First-principles data

amorphous Ru80P20 with one added P atom, relaxed from the largest voids, mean over sites by RPBE on r²SCAN geometries (remark: not checked against measurements; a learned potential made the glass; some hops don't start from their lowest state; other atoms move most in some hops) -> saddle-point energy of the lowest-barrier hop relative to bulk P 0.13 eV
a-SiCN:H with 21 at.% H (modeled as Si46N32C26H28), one Ne atom, at one cell's bottleneck, in a ring of 10 Si, 7 C and 3 N atoms, centred 1.83 Å from the nearest atom of the undisturbed glass, closest contact Ne to H 1.97 Å by rev-vdW-DF2 on r²SCAN+rVV10 geometries (remark: not checked against measurements; the glass is a bond-switching model) -> activation energy for permeation, from the gas phase to the top of the easiest path through the glass 0.35 eV, migration energy E_m (deepest site to the peak of the lowest-barrier path across the glass) 0.45 eV